optB88-vdW+U gives ordered ZnS0.6Se0.4 (Cm, #8) a theoretical band gap of 1.76 eV.
N12-SX predicts that Mo2Ta2Se5Te3 (P3m1, #156) has a theoretical band gap of 0.00 eV.
hybrid DFT (HSE06) predicts that Cs2K2Na3LiTe4 (Fmm2) has a theoretical band gap of 2.74 eV.
SCAN predicts that PtSO4 (I-4, #82) has a theoretical band gap of 2.00 eV.
PBEsol+D3(BJ) gives BiAgO2 (P21/m, #11) a theoretical band gap of 1.26 eV.
HSE06+D3(BJ) predicts that SnSe2 (P63/mmc, #194) has a theoretical band gap of 0.00 eV. Measurements on SnSe2 (P-3m1) find a band gap of 1.02 eV.
DFT-LDA predicts that tetragonal PbTiO3 (P4mm) has a theoretical band gap of 1.69 eV.
HSEsol gives CoSi2 (I4/mcm, #140) a theoretical band gap of 0.00 eV.
MN15 gives Zr2PtS6 (P-3m1) (+2% uniaxial strain along [1-100]) a theoretical band gap of 2.83 eV.
hybrid DFT (HSE06) gives MgKAsCl6 (P312, #149) (constrained to the KMgSbCl6 lattice) a theoretical band gap of 4.42 eV.
HSE12 gives MoInO4 (I41md) (remark: doubtful) a theoretical band gap of 2.29 eV.
hybrid DFT (HSE06) gives GaIrO4 (I41md, #109) a theoretical band gap of 0.00 eV.
HISS+SOC gives Sr3Bi2O8 (R-3m) (on the lattice of Sr3V2O8) a theoretical band gap of 4.02 eV.
hybrid DFT (HSE06) gives MnZnS2 (P-4m2) (on the lattice of MnZnSe2) a theoretical band gap of 3.01 eV.
MS-PBEl predicts that Cs2SiP2 (Ibam) has a theoretical band gap of 1.77 eV.
r2SCAN+rVV10 gives Zn2LiNaRb2O4 (Cm, #8) a theoretical band gap of 2.30 eV.